PBEsol predicts that a sheet of WMoS2Se2 has an electron affinity of 3.75 eV.
PBEsol predicts that a sheet of WS2 has an electron affinity of 3.77 eV.
PBE gives a 2D sheet of MoSTe (uniaxial ε = +1% along the shortest lattice translation) (remark: doubtful) an electron affinity of 4.90 eV.
HSE06 gives a 2D sheet of ScSbSeTe2 (biaxial strain ε∥ = +1.2%) (remark: doubtful) an electron affinity of 4.92 eV.
HSE06+D3(BJ) gives a sheet of LiCuBr2 an electron affinity of 2.71 eV.
PBEsol predicts that a sheet of PtPdS4 (+1.5% biaxial strain in its plane) has an electron affinity of 5.20 eV.
rev-vdW-DF2 predicts that a sheet of GeSb2Se4 (remark: doubtful) has an electron affinity of 5.78 eV.
HSE06@PBE predicts that a 2D sheet of HfZrO3Te (uniaxial ε = +2% along the shortest lattice translation) (remark: doubtful) has an electron affinity of 3.88 eV.
PBEsol gives a sheet of SnGeBi4Te8 (-1% uniaxial strain in its plane, at right angles to a shortest lattice vector) (remark: doubtful) an electron affinity of 4.84 eV.
PBE predicts that a 2D sheet of NiCl2 (nickel chloride) has an electron affinity of 5.44 eV.
HSE06@PBE gives a 2D sheet of WMoTe4 (tungsten molybdenum telluride) (biaxial strain ε∥ = +1.6%) (remark: doubtful: the k-points may have missed a band edge, or a crossing of bands) an electron affinity of 3.64 eV.
PBEsol gives a 2D sheet of WSeTe (remark: doubtful) an electron affinity of 3.20 eV.
revPBE gives a sheet of WTe2 an electron affinity of 3.59 eV.
PBEsol gives a sheet of BiScS3 an electron affinity of 4.57 eV.
PBE gives a sheet of Hf2ZrS4Se2 (+3.2% uniaxial strain along a shortest lattice vector) an electron affinity of 5.06 eV.
PBEsol predicts that a 2D sheet of GeSe2 (germanium diselenide) (at the lattice parameters of GeS2) has an electron affinity of 3.87 eV.
PBEsol gives a 2D sheet of Ga2SeS (remark: doubtful) an electron affinity of 3.62 eV.
r2SCAN predicts that a sheet of SnMgO2 (remark: doubtful) has an electron affinity of 2.99 eV.
PBE gives a 2D sheet of Sc2SeTe2 (remark: doubtful) an electron affinity of 4.68 eV.
HSE06 predicts that a 2D sheet of GeSb2Te4 (GST124) (biaxial strain ε∥ = +2%) (remark: doubtful) has an electron affinity of 4.53 eV.
PBE predicts that a 2D sheet of ScGe2SbS5 (remark: doubtful) has an electron affinity of 4.38 eV.
HSEsol gives a 2D sheet of Hf2ZrS6 (hafnium zirconium sulfide) an electron affinity of 5.05 eV.
LDA gives a sheet of BiAs5Se2Te7 (on the lattice of BiSb5Se2Te7) an electron affinity of 5.28 eV.
rSCAN gives a 2D sheet of HfTeSe an electron affinity of 4.78 eV.
LDA predicts that a sheet of Bi2Se3 (+3% biaxial strain in its plane) has an electron affinity of 5.72 eV.
PBE gives a 2D sheet of Al2InGaTeSe3 (biaxial strain ε∥ = +2%) (remark: doubtful) an electron affinity of 4.11 eV.
PBE gives a 2D sheet of GaTe (gallium telluride) an electron affinity of 3.74 eV.
PBEsol predicts that a 2D sheet of SnGeSSe3 (remark: doubtful) has an electron affinity of 5.46 eV.
PBE gives a 2D sheet of SiSSe (remark: doubtful) an electron affinity of 5.30 eV.
HSE06 predicts that a 2D sheet of WMo2S6 (tungsten molybdenum sulfide) (biaxial strain ε∥ = +1.2%) has an electron affinity of 4.39 eV.
PBE gives a sheet of Ge2SSe (+2% uniaxial strain in its plane, at right angles to a shortest lattice vector) an electron affinity of 3.60 eV.
PBEsol+D3 gives a sheet of InS (+3% biaxial strain in its plane) an electron affinity of 4.74 eV.